r2SCAN+rVV10 predicts that P4/mbm Mo3B2(100) on F-43m AlSb(100), fit 2 (remark: this method failed a lab check: work of separation) has a work of interfacial separation of 3.25 J/m^2.
r2SCAN+rVV10 gives Fm-3m Al(111) grown on Cmcm NbB(111) a work of interfacial separation of 3.28 J/m^2, a d_min (film–substrate) of 2.20 angstrom and a junction contact potential of -0.0942 eV.
r2SCAN+rVV10 gives R-3m PtCoO2(0001) grown on F-43m ZnS(111)B, fit 2 (remark: this method failed a lab check: work of separation) a work of interfacial separation of 3.16 J/m^2.
r2SCAN+rVV10 gives Fm-3m PtIn2(110) grown on R-3 TiNb3O6(10-11) (remark: this method failed a lab check: work of separation) a work of interfacial separation of 0.939 J/m^2.
r2SCAN+rVV10 predicts that P-3m1 SrZn2As2(0001) grown on Fm-3m ZrO2(111) has a work of interfacial separation of 0.562 J/m^2, a d_min (film–substrate) of 2.04 angstrom and a dipole potential step across the interface of 0.824 eV.
r2SCAN+rVV10 predicts that Pnma YF3(010) grown on Fm-3m ZrO2(110) has a work of interfacial separation of 1.19 J/m^2, a d_min (film–substrate) of 2.05 angstrom and a dipole potential step across the interface of 0.888 eV.
r2SCAN+rVV10 predicts that Pm-3m CsCl(110) on Pnma SrSnO3(001) has a work of interfacial separation of 0.780 J/m^2, a d_min (film–substrate) of 2.93 angstrom and a dipole potential step across the interface of -1.84 eV.
r2SCAN+rVV10 gives Pn-3m Cu2O(110) on I-4 ZnIn2Te4(100) a work of interfacial separation of 0.827 J/m^2, a d_min (film–substrate) of 2.44 angstrom and a dipole potential step across the interface of -0.953 eV.